Calculated properties

- gas-phase reaction Y(SiMe3)3 → Y(SiMe3)2 + SiMe3: a collision-limit estimate on PBE0-D3(BJ) (remark: not checked against measurements) upper bound on log10(k∞/s⁻¹) at 200 °C -3.7, upper bound on log10(k∞/s⁻¹) at 300 °C 0.4, upper bound on log10(k∞/s⁻¹) at 400 °C 3.3
- polar orthorhombic (Pca21) HfO2 with Y on 12.5% of the cation sites, Ce on 6.25% of the cation sites and compensating vacancies on 3.12% of the O sites, stress-free, one quasi-random Hf26Y4Ce2O62 cell, single domain, axis 1 the long one and 3 along the polarization as counted from fluorite: r2SCAN+rVV10 (remark: not checked against measurements; the polar phase is strongly distorted) stiffness matrix element C11 364 GPa, stiffness matrix element C22 411 GPa, stiffness matrix element C33 401 GPa, stiffness matrix element C23 138 GPa, stiffness matrix element C13 116 GPa, stiffness matrix element C12 136 GPa
- initially bare Si(100), with buckled dimers (p(2×2)), then modified (added HF: 6.8 per nm²), recoil ejection of F from the surface, kick along the outward normal to the F atom, which has 1 F-Si bond to the surface and is outermost, 1.18 nm² cell at 0 K: PBEsol on r2SCAN geometries (remark: the same calculation in r2SCAN missed its lab check on differences between elements' cohesive energies) unrelaxed removal energy of neutral F (all atoms fixed) 7.03 eV
- AlN(0001) with 0.75 ML NH2 + 0.25 ML NH3 on the surface Al atoms, reaction N-H* + HfCpCl3 → N-Hf(C5H5)Cl2* + HCl (HfCpCl3 = trichloro(cyclopentadienyl)hafnium), 1.00 nm² cell: rev-vdW-DF2//r2SCAN+rVV10 (remark: not checked against measurements; the adsorbed by-product has given its proton to another atom; the polar slab has an unscreened field) reaction energy from the separated reactants to the adsorbed products 0.19 eV, reaction energy for desorption of the gaseous product 0.12 eV
- tetragonal YCo2Si2 (No. 139), r2SCAN structure: HSE06 + Boltzmann transport with a constant mean free path (remark: the same calculation in r2SCAN missed its lab check) apparent Hall density at T = 295 K based on the magnitude of the average RH 2.36 ×10²² cm⁻³, ratio of Hall mobility to mean free path (in nm) at 295 K 1.65 cm2/V·s
- one Ga atom on free-standing monolayer 1H-TaS2 with one Ta vacancy: rev-vdW-DF2 (remark: not checked against measurements) penetration barrier through the sheet from the most stable site 2.15 eV
- perovskite SrHfO3 with 1 Sc_Hf and 1 Nb_Hf substitutions in 8 formula units, lowest arrangement found, stress-free, space group P-1, pseudocubic axes a ≤ b ≤ c: r2SCAN+rVV10 (remark: this method missed its lab check) soft TO mode frequency for E ∥ a 129 cm^-1, soft phonon frequency for polarization along b 138 cm^-1, frequency of the soft mode polarized along c 138 cm^-1, Δε_soft/ε_ion along a 0.12, b-axis soft-mode contribution normalized to the b-axis ionic dielectric constant 0.13, c-axis soft-mode contribution normalized to the c-axis ionic dielectric constant 0.11
- hexagonal Ru (No. 194), freestanding (0001) thin film (t = 2.99 nm), 14 atomic layers, with 7.9 O atoms/nm² adsorbed in an ordered layer on the top face, 300 K, current along [11-20]: r2SCAN (remark: not checked against measurements; a slightly lower magnetic state may exist) width-normalized ballistic conductance 49.5 G₀/nm, Sharvin conductance per unit area 1.29 ×10¹⁵ S/m², ballistic conductance per unit area relative to bulk 0.881, σ/σ_bulk (same constant τ) 0.682, ballistic conductance ratio G/G_clean (same crystallographic direction) 0.854
- amorphous-phase InGaZnO4, Zn atom (with a share of the trapped electrons; neighbours O at 1.91 and 1.93 Å; nearest metal In at 2.62 Å; 4.95 Å from the defect) at interstitial H (charge -1; as a hydroxyl; nearest metals In at 2.6 Å, Zn at 2.6 Å, Ga at 2.7 Å, Ga at 2.8 Å and In at 3.0 Å): LAK ΔSCF on r2SCAN geometries (remark: not checked against measurements; a learned potential made the glass; metals trap two of the electrons, and in HSE06 such forms are almost never as stable as charge +1; includes a lasting rearrangement of the glass; without the cell's charged background, about 0.2 eV higher per unit of positive charge) Zn 2p XPS binding energy shift vs. the mean over Zn atoms in the defect-free film 0.21 eV
- carbon–tellurium neutral-atom pair in isolation, lowest electronic state found, spin-unrestricted: scalar-relativistic r2SCAN expectation value of the S² operator with the atoms 1 Å apart 2.01, expectation value of the S² operator with the atoms 1.1 Å apart 0.00, expectation value of the S² operator with the atoms 1.2 Å apart 0.00, expectation value of the S² operator with the atoms 1.3 Å apart 0.00, expectation value of the S² operator with the atoms 1.4 Å apart 0.00, expectation value of the S² operator with the atoms 1.5 Å apart 0.00
- H-covered 4H-SiC(0001) with bilayer steps, apart from the reacting sites, reaction PH3(g) → PH2* + H* (dissociative adsorption; PH2 goes to the Si atom and H to the C atom) at an atom of a step's edge and a top atom bonded to it (bare C and bare Si), 2.62 nm² cell: r2SCAN+rVV10 interatomic distance of the newly created P-Si bond in the reaction product 2.27 Å, interatomic distance of the newly created H-C bond in the reaction product 1.10 Å
- orthorhombic Co2Si (No. 62): optB88-vdW//rev-vdW-DF2 (remark: a lower electronic state may exist) formation energy -0.37 eV atom⁻¹ [lab value: formation enthalpy -27.6 kcal/mol, or -0.399 eV/atom (Co2Si type, orthorhombic)]
- zinc blende BAs, Sb on the As site, neutral, 1e20 defects/cm³: PBEsol (partly with r2SCAN force constants) + T-matrix and Boltzmann transport (remark: the same calculation in r2SCAN missed its lab check) mean inverse phonon lifetime at 1.5 THz from the defect mass difference alone 0.11 ns⁻¹, mean inverse phonon lifetime at 2 THz from the defect mass difference alone 0.43 ns⁻¹, mean inverse phonon lifetime at 3 THz from the defect mass difference alone 4.3 ns⁻¹, mean inverse phonon lifetime at 4 THz from the defect mass difference alone 37 ns⁻¹, mean inverse phonon lifetime at 6 THz from the defect mass difference alone 23 ns⁻¹, mean inverse phonon lifetime at 8 THz from the defect mass difference alone 27 ns⁻¹
- tetragonal (P42/nmc) Hf0.5Zr0.5O2 with Ge on 6.25% of the cation sites, clamped to the polar phase's (111) plane at -1% biaxial strain, in its own lowest orientation, one quasi-random Hf15Zr15Ge2O64 cell: r2SCAN (remark: the same calculation in r2SCAN+rVV10 missed its lab check; the tetragonal cell is distorted, and is tetragonal only on average) tr(ε^S)/3 (static, relative) 30.0, static permittivity normal to the film at fixed strain, with its fourfold axis at about 55° to the film's normal 28.3, smallest principal static relative permittivity, strain-clamped 19.0, middle principal static relative permittivity at fixed strain 30.7, largest principal static dielectric constant at fixed strain 40.4
- wurtzite ZnO alloyed with Mg at 50% of the cation sites, (0001) film at +1% biaxial strain, one quasi-random Zn24Mg24O48 cell: PBEsol (remark: the same calculation in r2SCAN+rVV10 missed its lab check) high-frequency dielectric constant perpendicular to the c axis 3.77, high-frequency dielectric constant parallel to the c axis 3.86
- TiCl4 adsorbed at the bare (100) face of cubic TaN, distorted, coverage 0.65 per nm², intact: RPA@PBEsol//r2SCAN+rVV10 (remark: not checked against measurements; the thin slab distorts; the surface is metastable, as it has a lower form) electronic adsorption energy ΔE_ads, exothermic negative -5.18 eV
- hydroxylated monoclinic ZrO2(-111) with 4.5 bridging OH nm⁻², reaction [C5H13O2Si]* + HfCl4 → Cl* + [C5H13O2Si]HfCl3* at a full inhibitor layer of trimethoxy(propyl)silane (bound by Si(nPr)(OMe)3 + H* → SiC5H13O2* + CH4O; 2.3 per nm²), less one molecule per cell,, 1.33 nm² cell: ωB97M-V//r2SCAN+rVV10 (remark: not checked against measurements; other bonds change too) reaction energy from the separated reactants to the adsorbed products -1.54 eV
- the gas-phase ligand exchange MoO2I2 + Zn(C2H5)2 → MoO2(C2H5)I + Zn(C2H5)I: PW6B95-D3(BJ)//ωB97X-D3(BJ) (remark: not checked against measurements) enthalpy of the singlet transition state relative to the separated reactants at 298 K -5.9 kJ mol⁻¹
- CF2 adsorbed on TiN(111) with a full monolayer of NH at the next N lattice sites, coverage 1.08 per nm², reacted: CHF2 (with H from the surface, on N): r2SCAN+rVV10 (remark: not checked against measurements; an idealized termination; other products may be lower) ΔE_ads, reactive, from the gas phase (exothermic < 0) -3.36 eV
- conversion of the ring species cyclo[CCHCHCHCHCH]* to cyclo[CCHCHCCHCH]* with release of H* onto W(110): harmonic transition-state theory on rev-vdW-DF2 (remark: this method missed its lab check on barriers) log10 of the rate constant of the forward reaction in s⁻¹ at 200 °C 4.8, log10 of the rate constant of the forward reaction in s⁻¹ at 300 °C 6.2, log10 of the rate constant of the forward reaction in s⁻¹ at 400 °C 7.2, log10 of the reverse rate coefficient in s⁻¹ per surface site at 300 °C, for unit coverages of the reacting species 4.4
- bromellite (BeO), Zn on the Be site, charge -2, no free-carrier scattering, 1e20 defects/cm³, averaged over directions: HSE06 (partly with r2SCAN force constants) + T-matrix and Boltzmann transport (remark: the same calculation in r2SCAN missed its lab check on dopants that give free carriers) κ_lat at 300 K with the defects modeled as pure mass disorder 200 W/mK
- GaN (P63mc), ordered alloy with Al on 1 of 6 Ga sites, wurtzite structure, neutral Ga5AlN6 cell of symmetry P31m, in shear on (10-10) along [-12-10], other stresses relaxed: r2SCAN strain energy at 1.4% shear strain 0.8 meV atom⁻¹, strain energy at 3.5% shear strain 5.0 meV atom⁻¹, strain energy at 7% shear strain 19.9 meV atom⁻¹, strain energy at 10.5% shear strain 44.2 meV atom⁻¹, strain energy at 14% shear strain 77.0 meV atom⁻¹, strain energy at 17.5% shear strain 116.8 meV atom⁻¹
- gaseous IrO2(OH)2, name: dihydroxodioxoiridium: B2GP-PLYP-D3(BJ)//ωB97X-D3(BJ) (remark: not checked against measurements; the double hybrid and the other functionals disagree) VDE (anion) 6.14 eV
- O_i in a-In-Ga-O (In:Ga = 1:5), at a site where it rests at charge 0 as a peroxide ion, with O bonded to Ga at 1.89 Å, In at 2.19 Å, and O bonded to Ga at 1.92 Å, Ga at 1.99 Å, Fermi level at the conduction band minimum, against ½O2: HSE06 (remark: a learned potential made the glass; not checked against measurements, and a related check on crystals missed; a single hole may be bound too weakly; one site in one model; a lower form of another sort isn't counted) E_f (q = -1) 0.09 eV
- CH2CCH adsorbed on Si-terminated TaSi2(10-12): r2SCAN+rVV10//rev-vdW-DF2 (remark: the same calculation in rev-vdW-DF2 missed its lab check; the surface itself rearranges) formation energy ΔEf with respect to gaseous CH4 and H2 3.15 eV
- gaseous IrO2F2, name: difluorodioxoiridium: ωB97X-D3(BJ) zero-point energy EZP 0.260 eV, smallest harmonic wavenumber 49 cm^-1, maximum harmonic wavenumber ν̃_max 1047 cm^-1
- CH2N on Al-terminated theta-phase CuAl2(001) with a preadsorbed nitrogen density of 8.2 × 10¹⁴ atoms/cm², 1.46 nm² cell: rev-vdW-DF2 (remark: this method missed its lab check on clean surfaces; the surface itself rearranges; the layer rearranges into a higher form than its reference, and a lower one may exist; the search may have missed a lower arrangement of the layer; may include a further rebuilding of the surface) formation energy E_f with respect to gaseous CH4, NH3 and H2 0.11 eV, change in adsorption energy relative to the clean surface (positive = weaker binding) -0.40 eV
- aqueous-phase scission of the titanium–oxygen bond in Ti(OH)3-OTi(OH)3 (a molecular model for TiO2) by the Cl⁻ ion, 3 further explicit waters, etchant at 1 mol/L, a path on which the metal first binds the new group: ωB97M-V/SMD//B3LYP-D4 (remark: this method missed its lab check; includes the metal's uptake of water; the metal may hold too few waters; forms with a further bridge, which can be much lower, were left out) Gibbs free energy of association of the separated reactants into the reactant complex at 25 °C -0.2 kJ mol⁻¹, relative Gibbs energy of TS1 (Ti-Cl formation, 25 °C, separated reactants taken as zero) 56.4 kJ mol⁻¹, Gibbs free energy of the intermediate (bond intact, new non-water ligand on the metal) relative to the separated reactants at 25 °C 34.7 kJ mol⁻¹, Gibbs free energy change ΔG on going from the separated reactants to the second TS (Ti–O scission) at 25 °C 56.5 kJ mol⁻¹, free energy of the product complex with respect to the isolated reactants at 25 °C 44.2 kJ mol⁻¹
- gas-phase dissociation c-C5F8 → C5F7 (SMILES F[C]1C(F)=C(F)C(F)(F)C1(F)F) + F, parent molecule: octafluorocyclopentene: r2SCAN-D4//ωB97X-D3(BJ) (remark: not checked against measurements) bond dissociation energy at 0 K 4.34 eV
- baddeleyite-type HfO2, Si-vacancy pair (Si_Hf–V_Hf), charge -3, spin 1/2, about C1 symmetry, nucleus: Hf with 7 O at 2.03 to 2.23 Å, 2.11 Å from the atom with the most spin: DD-PBE0 on HSE06 geometries ∫(ρ↑ − ρ↓) dV over the atom's Voronoi cell -0.014 electrons
- amorphous SiO2 with 4.1 OH per nm², carrying the product of O-H* + Ru(C6H6)(chd) → O-Ru(C6H6)(chd·H)*, reaction Ru(C6H6)(chd·H)* + H2 → RuH(C6H6)(chd·H)* + H* (with that H on an atom that held the fragment, and then RuC12H16 leaves to the gas), 1.45 nm² cell, gas at 10 Pa: transition-state theory on HSE06-D3(BJ)//r2SCAN+rVV10 (remark: not checked against measurements; a lower path may exist; an upper limit; one patch of a glass that a learned potential made; the precursor's own reaction is doubtful; the reference surface relaxed to a lower form; the slab has a lower form; with estimated vibrations) log10 of the site-normalized net reaction rate in s⁻¹ at 150 °C, with competing channels neglected -4.8, log10 of the site-normalized net reaction rate in s⁻¹ at 250 °C, with competing channels neglected -2.7, log10 of the site-normalized net reaction rate in s⁻¹ at 350 °C, with competing channels neglected -1.6, log10 of the site-normalized net reaction rate in s⁻¹ at 450 °C, with competing channels neglected -0.9
- gaseous PCl2(NEtMe)⁺, doublet, cation of: dichloro(ethylmethylamino)phosphine: ωB97X-D3(BJ) (remark: the ion is at best metastable) r(P-Cl) (center to ligand) 1.973 Å, distance between the phosphorus and nitrogen atoms 1.642 Å, angle subtended at P by two Cl atoms 108 °, Cl–P–N angle 108 °